Relaxed structures from a DFT study of W on Si's site at the 30° Shockley partial in Si (Fd-3m)

They can include metastable forms and reference structures, such as a clean host or a free molecule. Learned potentials proposed many of the starting structures, and made any amorphous part.

The defect in the dipole's cell (Si575W, charge -2, net moment 0.2 μB), relaxed in r2SCAN:
576
Lattice="20.5541 -18.8822 0.9265 19.5229 18.8822 -0.7957 0 0 15.3992" pbc="T T T"
Si 11.988 9.031 -0.322
Si 27.574 9.808 -0.264
Si 16.498 5.89 -0.156
Si 25.392 6.659 -0.167
Si 25.366 9.009 -0.181
Si 14.221 9.836 -0.222
Si 14.233 12.213 -0.222
Si 16.553 3.534 -0.085
Si 23.235 3.524 -0.059
Si 23.178 5.877 -0.121
Si 18.724 6.67 -0.125
Si 18.702 9.027 -0.147
Si 20.928 9.806 -0.138
Si 20.934 12.163 -0.115
Si 23.155 12.945 -0.136
Si 16.48 12.973 -0.14
Si 16.525 15.335 -0.083
Si 23.188 15.302 -0.074
Si 21.025 2.74 -0.039
Si 18.774 16.113 -0.04
Si 12.383 -0.414 0.146
Si 18.928 -0.396 0.084
Si 14.556 0.389 0.074
Si 21.137 0.386 0.064
Si 19.056 -2.749 0.186
Si 12.426 -2.781 0.271
Si 25.762 -2.744 0.265
Si 28.087 -6.663 0.409
Si 10.289 -6.037 0.438
Si 10.286 -3.728 0.438
Si 30.322 -5.844 0.515
Si 30.328 -3.46 0.454
Si 8.051 -6.739 0.555
Si 5.874 -2.778 0.668
Si 32.584 -2.687 0.799
Si 5.95 -0.397 0.841
Si 3.786 0.406 0.924
Si 39.48 -0.396 1.019
Si 37.264 0.405 1.035
Si 32.767 -0.329 1.186
Si 4.064 2.761 1.156
Si 6.333 3.526 1.242
Si 6.378 5.892 1.319
Si 33.104 3.618 1.431
Si 33.131 5.953 1.483
Si 8.627 6.647 1.518
Si 28.697 6.728 1.636
Si 28.686 9.062 1.649
Si 10.876 9.837 1.58
Si 9.185 -0.625 1.718
Si 10.953 2.692 1.679
Si 30.898 2.889 1.71
Si 13.136 5.879 1.677
Si 15.365 6.676 1.749
Si 15.349 9.041 1.716
Si 13.177 3.517 1.762
Si 26.551 3.538 1.818
Si 19.843 5.882 1.81
Si 26.506 5.892 1.755
Si 22.063 6.662 1.804
Si 22.037 9.015 1.786
Si 17.583 9.817 1.771
Si 24.255 9.794 1.753
Si 24.251 12.144 1.773
Si 17.595 12.178 1.788
Si 19.828 12.956 1.814
Si 17.682 2.746 1.865
Si 24.351 2.743 1.874
Si 19.901 3.527 1.874
Si 19.874 15.314 1.876
Si 22.103 16.104 1.871
Si 15.606 -0.399 2.046
Si 22.27 -0.399 1.995
Si 28.807 -0.376 1.99
Si 11.247 0.366 2.042
Si 17.812 0.393 2.008
Si 24.47 0.389 1.963
Si 17.951 -16.117 2.082
Si 20.18 -15.325 2.069
Si 20.236 -12.966 2.146
Si 20.183 -3.535 2.121
Si 15.732 -2.753 2.135
Si 22.4 -2.753 2.128
Si 15.82 -12.155 2.202
Si 22.467 -12.182 2.166
Si 15.824 -9.807 2.232
Si 22.487 -9.822 2.199
Si 18.04 -9.025 2.195
Si 24.72 -9.042 2.248
Si 18.019 -6.672 2.185
Si 24.71 -6.68 2.229
Si 13.574 -5.904 2.248
Si 20.236 -5.889 2.177
Si 13.532 -3.551 2.198
Si 26.904 -3.527 2.229
Si 26.94 -5.89 2.306
Si 9.169 -2.886 2.329
Si 29.128 -2.705 2.31
Si 30.869 0.618 2.279
Si 29.2 -9.854 2.403
Si 11.387 -9.061 2.355
Si 11.377 -6.723 2.376
Si 31.446 -6.665 2.465
Si 6.942 -5.964 2.5
Si 6.96 -3.624 2.544
Si 33.691 -5.894 2.638
Si 33.733 -3.528 2.697
Si 7.25 0.361 2.695
Si 36 -2.765 2.791
Si 2.7 -0.407 2.831
Si 0.506 0.4 2.861
Si 36.265 -0.407 2.989
Si 34.1 0.399 3.036
Si 7.478 2.702 3.15
Si 34.194 2.772 3.297
Si 32.027 6.721 3.429
Si 9.75 3.43 3.535
Si 9.753 5.822 3.475
Si 11.991 9.025 3.53
Si 29.795 3.717 3.605
Si 29.788 6.025 3.568
Si 11.989 6.646 3.577
Si 14.229 9.814 3.635
Si 27.58 9.814 3.6
Si 14.25 12.181 3.646
Si 14.321 2.737 3.73
Si 27.656 2.765 3.747
Si 16.492 5.892 3.695
Si 23.182 5.882 3.732
Si 18.721 6.67 3.726
Si 25.394 6.672 3.686
Si 18.7 9.029 3.703
Si 25.367 9.022 3.672
Si 20.927 9.809 3.712
Si 20.936 12.167 3.733
Si 23.162 12.947 3.714
Si 16.491 12.956 3.721
Si 21.029 2.744 3.812
Si 16.546 3.532 3.769
Si 23.238 3.528 3.795
Si 16.545 15.315 3.787
Si 23.205 15.306 3.773
Si 18.785 16.106 3.82
Si 18.956 -0.394 3.93
Si 25.524 -0.399 3.933
Si 21.16 0.391 3.915
Si 27.697 0.398 3.895
Si 21.273 -16.118 3.983
Si 16.879 -15.311 4.034
Si 23.516 -15.326 4.014
Si 19.061 -2.748 4.036
Si 14.447 0.387 3.954
Si 16.917 -12.956 4.107
Si 23.576 -12.966 4.093
Si 19.137 -12.172 4.082
Si 19.148 -9.815 4.116
Si 21.371 -9.034 4.122
Si 21.354 -6.677 4.11
Si 16.906 -5.891 4.111
Si 23.579 -5.898 4.139
Si 16.853 -3.538 4.06
Si 23.529 -3.541 4.075
Si 12.419 -2.774 4.129
Si 25.748 -2.746 4.117
Si 12.232 -0.428 4.051
Si 25.819 -12.19 4.161
Si 25.845 -9.822 4.185
Si 14.715 -9.027 4.167
Si 14.696 -6.679 4.161
Si 12.509 -9.831 4.25
Si 28.085 -9.041 4.301
Si 28.091 -6.661 4.255
Si 10.244 -5.913 4.297
Si 10.226 -3.552 4.303
Si 30.337 -3.45 4.293
Si 8.044 -6.724 4.415
Si 30.329 -5.84 4.352
Si 5.911 -2.799 4.511
Si 32.627 -2.736 4.625
Si 6.117 -0.434 4.631
Si 3.904 0.388 4.731
Si 30.93 0.613 4.741
Si 32.995 -0.402 4.941
Si 39.51 -0.407 4.916
Si 37.331 0.401 4.954
Si 4.08 2.751 4.997
Si 6.344 3.515 5.075
Si 6.385 5.884 5.16
Si 33.135 3.614 5.254
Si 33.142 5.951 5.325
Si 30.939 2.858 5.431
Si 8.631 6.644 5.362
Si 10.874 9.84 5.427
Si 10.924 2.679 5.545
Si 13.126 5.869 5.533
Si 28.7 6.718 5.53
Si 28.69 9.055 5.519
Si 13.161 3.502 5.618
Si 26.502 5.897 5.611
Si 15.359 6.668 5.607
Si 15.348 9.034 5.579
Si 22.034 9.017 5.637
Si 17.584 9.81 5.627
Si 24.253 9.792 5.609
Si 24.245 12.142 5.631
Si 17.6 12.17 5.648
Si 28.991 -0.352 5.747
Si 17.688 2.749 5.714
Si 24.352 2.743 5.73
Si 19.907 3.53 5.726
Si 26.55 3.546 5.668
Si 19.845 5.885 5.66
Si 22.064 6.664 5.655
Si 19.832 12.953 5.669
Si 19.883 15.312 5.734
Si 22.114 16.105 5.719
Si 17.831 0.396 5.835
Si 17.961 -16.114 5.937
Si 20.186 -15.317 5.924
Si 15.635 -0.4 5.855
Si 22.254 -0.401 5.87
Si 24.452 0.388 5.855
Si 20.24 -12.96 5.999
Si 15.828 -12.153 6.048
Si 22.469 -12.174 6.019
Si 22.49 -9.815 6.05
Si 18.041 -9.024 6.046
Si 18.018 -6.672 6.039
Si 20.235 -5.89 6.029
Si 13.538 -3.555 6.047
Si 20.18 -3.535 5.974
Si 15.736 -2.753 5.978
Si 22.396 -2.754 5.982
Si 11.093 0.348 5.992
Si 15.826 -9.805 6.082
Si 24.723 -9.035 6.099
Si 24.718 -6.671 6.077
Si 13.579 -5.908 6.091
Si 26.921 -3.511 6.073
Si 11.388 -9.066 6.18
Si 11.38 -6.729 6.177
Si 26.952 -5.879 6.153
Si 29.156 -2.689 6.15
Si 29.201 -9.856 6.25
Si 31.443 -6.661 6.314
Si 9.141 -2.873 6.308
Si 6.933 -5.963 6.362
Si 6.939 -3.624 6.427
Si 33.693 -5.911 6.491
Si 33.74 -3.551 6.553
Si 35.999 -2.768 6.646
Si 7.083 0.39 6.648
Si 2.763 -0.406 6.65
Si 0.569 0.397 6.707
Si 36.225 -0.405 6.861
Si 34.053 0.431 6.885
Si 9.139 -0.619 6.96
Si 7.447 2.72 7.021
Si 34.181 2.784 7.15
Si 9.745 5.829 7.33
Si 32.034 6.716 7.273
Si 9.733 3.441 7.392
Si 29.84 5.893 7.407
Si 11.983 6.651 7.428
Si 11.988 9.031 7.38
Si 29.866 3.531 7.453
Si 16.497 5.893 7.547
Si 25.394 6.658 7.547
Si 25.366 9.01 7.526
Si 14.224 9.825 7.493
Si 27.572 9.813 7.452
Si 14.241 12.197 7.515
Si 14.332 2.736 7.576
Si 27.673 2.762 7.583
Si 16.552 3.536 7.618
Si 23.179 5.881 7.584
Si 18.724 6.671 7.578
Si 18.701 9.028 7.558
Si 20.927 9.807 7.566
Si 20.932 12.164 7.59
Si 23.154 12.946 7.569
Si 16.488 12.961 7.574
Si 16.539 15.32 7.647
Si 23.186 15.303 7.632
Si 27.864 0.425 7.701
Si 21.032 2.742 7.666
Si 23.245 3.53 7.652
Si 18.785 16.109 7.673
Si 21.286 -16.117 7.831
Si 12.38 -0.412 7.846
Si 18.923 -0.395 7.791
Si 25.65 -0.395 7.751
Si 14.553 0.39 7.775
Si 21.131 0.387 7.777
Si 16.876 -15.313 7.886
Si 23.527 -15.327 7.857
Si 23.582 -12.967 7.938
Si 19.138 -12.172 7.933
Si 16.847 -3.536 7.912
Si 23.539 -3.534 7.922
Si 19.056 -2.748 7.889
Si 16.918 -12.957 7.957
Si 25.825 -12.196 8.006
Si 19.15 -9.815 7.966
Si 25.847 -9.826 8.033
Si 14.71 -9.032 8.018
Si 21.374 -9.031 7.972
Si 14.687 -6.682 8.013
Si 21.36 -6.674 7.958
Si 16.898 -5.89 7.963
Si 23.586 -5.893 7.987
Si 12.425 -2.779 7.971
Si 25.764 -2.747 7.963
Si 12.497 -9.82 8.098
Si 28.086 -9.042 8.148
Si 28.092 -6.661 8.104
Si 10.287 -6.034 8.139
Si 10.284 -3.725 8.139
Si 30.327 -5.835 8.202
Si 30.329 -3.442 8.15
Si 8.049 -6.734 8.263
Si 5.872 -2.776 8.372
Si 32.624 -2.754 8.472
Si 5.944 -0.395 8.547
Si 3.778 0.406 8.635
Si 33.031 -0.432 8.781
Si 39.528 -0.404 8.758
Si 37.332 0.398 8.807
Si 4.061 2.761 8.859
Si 6.331 3.527 8.942
Si 6.377 5.892 9.02
Si 33.131 3.59 9.131
Si 33.143 5.934 9.168
Si 8.626 6.648 9.217
Si 28.719 6.689 9.335
Si 28.698 9.036 9.349
Si 10.872 9.845 9.278
Si 9.183 -0.623 9.418
Si 10.951 2.693 9.379
Si 30.956 2.779 9.403
Si 13.134 5.881 9.379
Si 15.348 9.039 9.431
Si 31.058 0.448 9.543
Si 13.175 3.518 9.463
Si 26.599 3.514 9.532
Si 19.844 5.882 9.512
Si 26.523 5.872 9.463
Si 15.363 6.675 9.456
Si 22.063 6.662 9.508
Si 22.036 9.015 9.489
Si 17.582 9.816 9.478
Si 24.255 9.793 9.458
Si 24.252 12.143 9.476
Si 17.594 12.177 9.504
Si 19.827 12.956 9.522
Si 17.683 2.746 9.565
Si 24.382 2.743 9.577
Si 19.903 3.527 9.576
Si 19.874 15.314 9.591
Si 22.102 16.105 9.579
Si 15.602 -0.4 9.747
Si 22.292 -0.399 9.693
Si 28.927 -0.42 9.666
Si 11.245 0.367 9.742
Si 17.808 0.393 9.711
Si 24.503 0.393 9.656
Si 17.961 -16.115 9.788
Si 20.186 -15.322 9.771
Si 20.24 -12.964 9.848
Si 20.189 -3.533 9.821
Si 15.731 -2.753 9.835
Si 22.408 -2.752 9.83
Si 15.827 -12.16 9.898
Si 22.469 -12.182 9.867
Si 15.826 -9.81 9.93
Si 22.488 -9.822 9.899
Si 18.042 -9.025 9.894
Si 24.719 -9.045 9.947
Si 18.022 -6.672 9.885
Si 24.711 -6.684 9.927
Si 13.574 -5.906 9.947
Si 20.24 -5.888 9.876
Si 13.531 -3.553 9.897
Si 26.904 -3.541 9.923
Si 26.94 -5.9 10.004
Si 9.168 -2.884 10.03
Si 29.129 -2.74 10.028
Si 29.198 -9.851 10.103
Si 11.39 -9.065 10.051
Si 11.377 -6.727 10.074
Si 31.439 -6.655 10.167
Si 6.941 -5.961 10.204
Si 6.959 -3.621 10.247
Si 33.677 -5.869 10.358
Si 33.695 -3.495 10.447
Si 7.25 0.363 10.396
Si 35.977 -2.76 10.499
Si 2.702 -0.407 10.554
Si 0.508 0.397 10.601
Si 36.213 -0.401 10.719
Si 34.03 0.396 10.803
Si 7.477 2.704 10.851
Si 34.198 2.767 11.01
Si 32.054 6.715 11.118
Si 9.749 3.433 11.236
Si 9.752 5.824 11.176
Si 11.987 9.032 11.23
Si 29.835 5.973 11.257
Si 11.987 6.652 11.277
Si 14.221 9.829 11.342
Si 27.586 9.801 11.293
Si 14.319 2.736 11.428
Si 29.85 3.649 11.351
Si 16.492 5.888 11.397
Si 23.188 5.877 11.43
Si 18.719 6.668 11.427
Si 25.404 6.659 11.387
Si 18.701 9.027 11.405
Si 25.373 9.011 11.371
Si 20.927 9.807 11.414
Si 14.232 12.203 11.36
Si 20.938 12.166 11.436
Si 23.163 12.947 11.415
Si 16.477 12.971 11.427
Si 21.038 2.741 11.508
Si 27.698 2.737 11.48
Si 16.545 3.529 11.468
Si 23.251 3.523 11.492
Si 16.519 15.333 11.498
Si 23.208 15.306 11.475
Si 18.766 16.11 11.526
Si 18.964 -0.395 11.626
Si 25.59 -0.4 11.611
Si 21.171 0.388 11.61
Si 21.269 -16.117 11.69
Si 16.877 -15.308 11.736
Si 23.513 -15.325 11.718
Si 19.064 -2.749 11.735
Si 12.231 -0.43 11.75
Si 27.797 0.316 11.683
Si 14.444 0.386 11.654
W 30.184 1.097 11.708
Si 16.92 -12.953 11.808
Si 23.574 -12.966 11.795
Si 19.138 -12.168 11.782
Si 19.151 -9.812 11.816
Si 21.375 -9.03 11.821
Si 21.36 -6.672 11.809
Si 16.908 -5.891 11.811
Si 23.587 -5.893 11.838
Si 16.855 -3.539 11.758
Si 23.545 -3.534 11.776
Si 12.419 -2.776 11.828
Si 25.776 -2.752 11.823
Si 25.816 -12.192 11.862
Si 12.513 -9.835 11.944
Si 25.842 -9.826 11.886
Si 14.718 -9.029 11.865
Si 14.698 -6.68 11.859
Si 28.079 -9.043 12.002
Si 28.082 -6.667 11.959
Si 10.246 -5.916 11.995
Si 10.227 -3.554 12.002
Si 30.319 -3.471 12.007
Si 8.048 -6.732 12.111
Si 30.313 -5.846 12.057
Si 5.913 -2.796 12.213
Si 32.516 -2.556 12.3
Si 6.125 -0.433 12.335
Si 32.378 -0.1 12.437
Si 3.915 0.388 12.439
Si 39.454 -0.403 12.64
Si 37.252 0.402 12.69
Si 4.08 2.752 12.698
Si 6.345 3.517 12.776
Si 6.385 5.885 12.861
Si 33.137 3.646 12.96
Si 33.15 5.971 13.029
Si 8.631 6.646 13.063
Si 10.872 9.846 13.129
Si 10.925 2.679 13.244
Si 30.998 2.809 13.247
Si 13.125 5.87 13.231
Si 28.715 6.685 13.214
Si 28.697 9.031 13.204
Si 13.161 3.502 13.316
Si 26.514 5.872 13.307
Si 15.358 6.668 13.304
Si 15.347 9.033 13.274
Si 22.037 9.013 13.334
Si 17.582 9.813 13.324
Si 24.255 9.79 13.303
Si 24.249 12.14 13.327
Si 17.597 12.174 13.343
Si 17.688 2.746 13.409
Si 24.361 2.737 13.428
Si 19.906 3.527 13.419
Si 26.568 3.516 13.386
Si 19.846 5.882 13.357
Si 22.065 6.66 13.351
Si 19.83 12.955 13.366
Si 19.879 15.313 13.428
Si 22.111 16.105 13.417
Si 29.103 -0.34 13.541
Si 17.833 0.393 13.53
Si 24.483 0.384 13.54
Si 17.942 -16.114 13.645
Si 20.172 -15.319 13.629
Si 15.636 -0.401 13.552
Si 22.276 -0.402 13.556
Si 20.233 -12.962 13.701
Si 22.463 -12.175 13.72
Si 15.833 -12.142 13.748
Si 18.045 -9.019 13.746
Si 18.022 -6.668 13.738
Si 20.239 -5.887 13.728
Si 13.538 -3.558 13.745
Si 20.185 -3.533 13.672
Si 15.736 -2.755 13.676
Si 22.403 -2.754 13.68
Si 11.096 0.348 13.691
Si 15.831 -9.797 13.782
Si 22.489 -9.815 13.75
Si 24.722 -9.033 13.799
Si 24.721 -6.669 13.779
Si 13.579 -5.91 13.789
Si 26.944 -3.499 13.785
Si 11.391 -9.073 13.875
Si 11.381 -6.735 13.874
Si 26.953 -5.871 13.857
Si 29.177 -2.671 13.872
Si 29.2 -9.853 13.951
Si 31.432 -6.655 14.015
Si 9.144 -2.874 14.007
Si 6.936 -5.965 14.056
Si 6.943 -3.627 14.124
Si 33.657 -5.833 14.179
Si 33.664 -3.441 14.221
Si 35.939 -2.73 14.338
Si 2.759 -0.407 14.346
Si 7.093 0.391 14.347
Si 0.562 0.398 14.399
Si 35.972 -0.354 14.535
Si 33.693 0.463 14.517
Si 9.145 -0.621 14.661
Si 7.45 2.721 14.72
Si 34.137 2.782 14.861
Si 9.747 5.83 15.029
Si 32.029 6.724 14.977
Si 9.735 3.442 15.092
Si 29.828 5.92 15.124
Si 11.985 6.652 15.127
Si 29.848 3.575 15.15
Si 14.333 2.735 15.274
Si 27.673 2.744 15.31
Si 27.839 0.393 15.376
Si 21.282 -16.117 15.529
Si 25.631 -0.394 15.466
Si 16.846 -15.321 15.592
Si 23.524 -15.327 15.557
Si 23.58 -12.967 15.637
Si 19.127 -12.176 15.635
Si 16.847 -3.536 15.61
Si 23.538 -3.536 15.623
Si 16.904 -12.962 15.659
Si 25.823 -12.196 15.706
Si 19.147 -9.817 15.666
Si 25.846 -9.827 15.733
Si 14.711 -9.029 15.718
Si 21.371 -9.033 15.672
Si 14.687 -6.68 15.713
Si 21.358 -6.675 15.659
Si 16.899 -5.889 15.662
Si 23.584 -5.894 15.687
Si 12.496 -9.814 15.8
Si 28.083 -9.042 15.85
